Computed values

A neutral N interstitial in In2GaAl3N6 (space group Pm) (24-atom cell) was studied in DFT-HSE06, where its calculated widest gap near the Fermi level equals 1.722 eV, its calculated gap between filled and empty levels equals 1.722 eV, its net spin moment of the cell equals 1 μB and its largest spin moment on one atom equals 0.494 μB.
The (1 1 0) surface plane of orthorhombic SnGe2Se2Te (space group Cmc21) (thickness t = 11.4 Å) was studied in SCAN, where its calculated band gap equals 0.91 eV.
Within GFN1-xTB (tight binding), orthorhombic TaNb2WS8 (space group Pmm2) is found to have a density of states within about 0.4 eV of the Fermi level of 0.670 states/eV per atom.
Within DFT-PBEsol, hexagonal Sc5Sb3S (space group P63/mcm) is found to have a bulk modulus of 88 GPa.
The (100) surface of LaCo2AsN (space group Cmcm) (3.7 Å film) was studied in r2SCAN+rVV10, where its work function equals 3.27 eV.
Within r2SCAN+rVV10, a neutral La vacancy in MgLa2Ni4Sb3 (space group P-4m2) (30-atom cell) is found to have a density of states within about 0.4 eV of the Fermi level of 0.579 states/eV per atom.
Within DFT-PBEsol, Ga_i^{0} in monoclinic ordered Ga0.5Al0.5As (space group Pm) (48-atom supercell) is found to have a calculated widest gap near the Fermi level of 0.904 eV and a calculated gap between filled and empty levels of 0.000 eV.
triclinic Sn3InGe11C3 (space group P1) (pair arrangement: intermediate) was studied in HSE03, where its density of states within about 0.4 eV of the Fermi level equals 0.109 states/eV per atom.
Within DFT-r2SCAN, the (0 1 0) surface plane of orthorhombic ordered Hf0.6Ti0.4C (space group Immm) (thickness t = 4.5 Å) is found to have a surface energy of 1.88 J/m2.
The (11-20) surface plane of hexagonal Na6AsBi (space group P-6m2) (thickness t = 7.9 Å) was studied in DFT-PBEsol, where its surface energy equals 0.41 J/m2.
Se substituting for N in RuCd2C6N6 (space group P-31m) (1 in 18) was studied in DFT-r2SCAN, where its net spin moment of the cell equals 1 μB and its largest spin moment on one atom equals 0.427 μB.
Within DFT-HSE06, Fe_Al in tetragonal ordered ZrIn0.5Al0.5 (space group I4/mmm) (on 1 of 8 sublattice sites) (remark: doubtful) is found to have a net spin moment of the cell of 3.004 μB.
Ag_Ge in tetragonal Zr3GeO8 (space group I-42m) (on 1 of 4 sublattice sites) was studied in DFT-r2SCAN, where its substitution energy equals 8.20 eV.
Pb_Ca in orthorhombic Ca2SnO4 (space group Pbam) (on 1 of 8 sublattice sites) was studied in r2SCANh, where its calculated widest gap near the Fermi level equals 3.316 eV and its calculated gap between filled and empty levels equals 3.316 eV. In experiments on undoped Ca2SnO4 (Pbam), the band gap is 5.05 eV.
Within DFT-r2SCAN, a neutral Cu interstitial in LaInPo2 (space group Amm2) (24-atom cell) is found to have a largest shift of a host atom of 0.138 Å.
The (1 0 1) surface plane of tetragonal Mn3Ni2 (space group P4/mmm) (thickness t = 10.8 Å) was studied in DFT-HSE06, where its calculated band gap equals 0.00 eV.
Within BEEF-vdW, hexagonal Zr5Pb3Sb (space group P63/mcm) is found to have a density of states within about 0.4 eV of the Fermi level of 0.530 states/eV per atom.
orthorhombic ordered Mg2Zn0.5Cd0.5Zr2 (space group Cmmm) was studied in DFT-HSE06, where its density of states within about 0.4 eV of the Fermi level equals 0.645 states/eV per atom and its highest zone-centre vibration of the computed cell equals 266.7 cm⁻¹.
V_Na^{0} in cubic Na3PoF (space group Pm-3m) (40-atom supercell) was studied in DFT (LDA), where its calculated widest gap near the Fermi level equals 1.353 eV and its calculated gap between filled and empty levels equals 0.000 eV.
The (10-11) surface plane of rhombohedral Ca4Se3 (space group R-3m) (thickness t = 7.1 Å) was studied in DFT-r2SCAN, where its mean distance to the nearest neighbour equals 2.770 Å, its distance between the film's outermost nuclei equals 6.617 Å and its shortest distance between two atoms equals 2.701 Å.
trigonal BaMgBiH (space group P3m1) was studied in DFT-r2SCAN, where its hole mass (harmonic mean over directions) equals 0.608 m_e.
F_O in corundum-type Ti2O3 (dopant: F, 16.7%) was studied in DFT-r2SCAN, where its lattice constant a equals 5.144 Å, its lattice constant c equals 13.85 Å, its mean distance from the doped site to its 4 nearest neighbours equals 2.260 Å and its change in volume per atom equals 2.044 %.
Within DFT-r2SCAN, the (10-11) surface plane of rhombohedral Pd2Ni3 (space group R-3m) (thickness t = 4.5 Å) is found to have a density of states within about 0.2 eV of the Fermi level of 1.167 states/eV per atom, a spin polarisation near the Fermi level of -61.06 % and a largest spin moment on one atom of 0.990 μB.
Ta_Mo^{0} in tetragonal Ta3Mo (space group I4/mmm) (32-atom supercell, Mo-rich conditions) was studied in DFT-HSE06 (remark: doubtful: it includes the strain energy of another functional's geometry), where its defect formation energy equals 0.36 eV.